1. HfCu4In (F-43m): r²SCAN Hf 5d electron count per atom (filled states) 3.2, occupied Hf 5d band centre relative to EF -3.25 eV, Cu 3d electron count per atom (filled states) 9.7, occupied Cu 3d band centre relative to EF -3.88 eV, In 5s electron count per atom (filled states) 1.2, occupied In 5s band centre relative to EF -7.26 eV
2. C6H18Cl4CoN2 (P-1): r²SCAN+rVV10 N 2p electron count per atom (filled states) 3.7, nitrogen 2p band centre (filled states only, valence band top at zero) -8.45 eV, H 1s electron count per atom (filled states) 0.6, hydrogen 1s band centre (filled states only, valence band top at zero) -6.05 eV, Co 3d electron count per atom (filled states) 7.3, cobalt 3d band centre (filled states only, valence band top at zero) -2.10 eV
3. CuMg2GaS4 (I-42m): r²SCAN Cu 3d electron count per atom (filled states) 9.8, copper 3d band centre (filled states only, valence band top at zero) -0.95 eV, Ga 4s electron count per atom (filled states) 1.0, gallium 4s band centre (filled states only, valence band top at zero) -8.34 eV, Ga 4p electron count per atom (filled states) 1.7, S 3p electron count per atom (filled states) 5.1
4. Ba4Cu11Te8S2 (Pm): r²SCAN Te 5p electron count per atom (filled states) 4.9, occupied Te 5p band centre relative to EF -3.08 eV, S 3p electron count per atom (filled states) 5.3, occupied S 3p band centre relative to EF -2.82 eV
5. SrPdSb (I4_1md): r²SCAN+rVV10 Pd 4d electron count per atom (filled states) 9.5, occupied Pd 4d band centre relative to EF -2.87 eV, Sb 5s electron count per atom (filled states) 1.7, occupied Sb 5s band centre relative to EF -9.41 eV, Sb 5p electron count per atom (filled states) 4.1, occupied Sb 5p band centre relative to EF -2.43 eV
6. ordered TiNiCuGa0.5Al0.5 (P-4m2): r²SCAN Ti 3d electron count per atom (filled states) 3.0, occupied Ti 3d band centre relative to EF -2.21 eV, Ni 3d electron count per atom (filled states) 8.8, occupied Ni 3d band centre relative to EF -2.18 eV, Cu 3d electron count per atom (filled states) 9.7, occupied Cu 3d band centre relative to EF -3.71 eV
7. LaCo2Ga2 (I4/mmm): r²SCAN La 5d electron count per atom (filled states) 2.2, occupied La 5d band centre relative to EF -2.39 eV, La 4f electron count per atom (filled states) 0.2, occupied La 4f band centre relative to EF -1.57 eV, Co 3d electron count per atom (filled states) 7.8, occupied Co 3d band centre relative to EF -1.98 eV
8. Mg6Sn2N (Fm-3m): r²SCAN Sn 5s electron count per atom (filled states) 1.8, occupied Sn 5s band centre relative to EF -7.36 eV, Sn 5p electron count per atom (filled states) 4.3, occupied Sn 5p band centre relative to EF -2.31 eV, N 2p electron count per atom (filled states) 5.0, occupied N 2p band centre relative to EF -3.75 eV
9. Cs3InBi2 (Ibam): r²SCAN+rVV10 Cs 5p electron count per atom (filled states) 6.0, cesium 5p band centre (filled states only, valence band top at zero) -9.77 eV, In 5s electron count per atom (filled states) 1.2, indium 5s band centre (filled states only, valence band top at zero) -4.86 eV, In 5p electron count per atom (filled states) 1.9, Bi 6s electron count per atom (filled states) 1.7
10. C19H12BrN3O2 (P-1): r²SCAN+rVV10 N 2p electron count per atom (filled states) 2.9, nitrogen 2p band centre (filled states only, valence band top at zero) -5.77 eV, Br 4p electron count per atom (filled states) 5.0, bromine 4p band centre (filled states only, valence band top at zero) -2.76 eV
11. RbGeTaSe5 (P-1): r²SCAN+rVV10 Rb 4p electron count per atom (filled states) 6.0, rubidium 4p band centre (filled states only, valence band top at zero) -10.57 eV, Ge 4s electron count per atom (filled states) 1.3, germanium 4s band centre (filled states only, valence band top at zero) -9.26 eV, Ge 4p electron count per atom (filled states) 2.3, Ta 5d electron count per atom (filled states) 3.6
12. GaSbO3 (Cc): r²SCAN Ga 4s electron count per atom (filled states) 0.5, gallium 4s band centre (filled states only, valence band top at zero) -6.71 eV, Ga 4p electron count per atom (filled states) 0.8, gallium 4p band centre (filled states only, valence band top at zero) -4.48 eV, Sb 5s electron count per atom (filled states) 1.6, antimony 5s band centre (filled states only, valence band top at zero) -6.19 eV